First-principles data

In2TeMoO8 (space group Cmmm) was studied in MACE-MPA-0 (machine-learned potential), where its lowest optical phonon frequency at Γ (imaginary shown as negative) equals 106.7 1/cm. Hf<sub>3</sub>Ti<sub>3</sub>GeSi<sub>2</sub> (space group No. 189) was studied in DFT-PBEsol, where its lowest optical phonon frequency at Γ (imaginary shown as negative) equals 115.5 1/cm. Sc<sub>3</sub>RhCo<sub>2</sub>Ge<sub>3</sub> (space group No. 38) was studied in PET-OMat-S (machine-learned potential), where its lowest optical phonon frequency at Γ (imaginary shown as negative) equals 85.91 1/cm. MoSn<sub>2</sub>O<sub>6</sub> (space group No. 136) was studied in MACE-MPA-0 (machine-learned potential), where its lowest optical phonon frequency at Γ (imaginary shown as negative) equals 96.14 1/cm.